Q: What does PBE give for AgCuO4 [Imma] (-2% uniaxial strain along [010])?
A: The lattice parameter a is 5.564 Å, the length of lattice vector b is 6.042 Å, the cell length c is 9.483 Å, the density ρ is 4.905 g/cm^3, the mean nearest-neighbour distance is 1.949 Å and the shortest O–X distance (X in the first shell) is 1.885 Å.

Task: estimate the PBE+D3(BJ) result for hexagonal As3B2In [P-6m2] (pressurized to 2 GPa).
Answer: lattice parameter a 3.389 Å, cell length c 21.22 Å, density ρ 5.683 g/cm^3, mean nearest-neighbour distance 2.161 Å, shortest As–X distance (X in the first shell) 1.957 Å and longest As bond length in the first coordination shell 2.713 Å